Simulation summary

| Compound | Symmetry | System | Functional | Result | experiment |
|---|---|---|---|---|---|
| spinel cobalt gallate | - | - | r²SCAN+U | maximum on-site magnetic moment 2.52 μ_B; magnetisation μ$_{0M}$ 0.00 T; FM stabilisation energy against the most favourable competing order -8.9 meV per magnetic atom | - |
| Na$_5$Ba$_2$MnSi$_2$ (sodium barium manganese silicide) | Amm2 | - | DFT-r2SCAN | heat of formation -0.21 eV/atom | - |
| Zn2Ni3Co2Se7 | C2 | transition: Curie | r²SCAN linear response | Weiss constant θ from linear-response J$_{ij}$ -371 K; spin-wave bandwidth (linear response) 155 meV | - |
| Li$_2$MnNi$_4$In$_3$ intermetallic | R3m | - | DFT-r2SCAN | magnetization M 0.50 μB/atom | - |
| Ba$_4$Zr$_5$O$_8$N$_4$ | I4/mmm | - | DFT-HSE06 | calculated direct band gap 2.34 eV | - |
| NpCoB$_4$ (neptunium cobalt boride) | P6/mmm | - | DFT-r2SCAN | mean atomic volume 9.2 Å^3/atom | - |
| PtSbI | F$\bar{4}$3m | - | r²SCAN+rVV10 | bulk modulus B 29 GPa | - |
| MgBe2N2 | P-3m1 | - | HSEsol | heat of formation -1.22 eV/atom | - |
| YAu2 | I4/mmm | - | DFT-PBE | calculated electronic band gap 0.00 eV | - |
| KSrCl$_3$ (potassium strontium chloride) | R3c | - | DD-RSH-CAM with spin-orbit coupling | calculated electronic band gap 9.15 eV | - |
| disilver sulfide (Ag$_2$S) | Cmcm | - | AFQMC on cohesion (with the RPA's size correction) | AFQMC atomization energy per atom 2.96 eV/atom; relative correlation contribution to the cohesive energy 57 % | Ag2S (P21/c): cohesive energy = 3.03 eV per atom (heats of formation) |
| Mn$_2$CrCl$_6$ (manganese chromium chloride) | Pnnm | - | a study of an altermagnet's splitting in HSE06 (with r²SCAN+U+rVV10's k-mesh correction) | HSE06 mean altermagnetic band splitting 0.126 eV | - |
| GeMoN2S | P3m1 | - | r²SCAN+rVV10 | magnetization M 0.00 μB/atom | - |
| Ca$_2$Bi$_2$TeCl$_5$ | P$\bar{3}$m1 | - | DFT-HSE06 | calculated electronic band gap 0.54 eV | - |
| RbLiSiF$_6$ | P312 | - | DFT-HSE06 | calculated direct band gap 9.38 eV | - |
| Ra$_{11}$Sb$_4$Se$_5$ | C2/m | - | DFT-r2SCAN | mean atomic volume 46.1 Å^3/atom | - |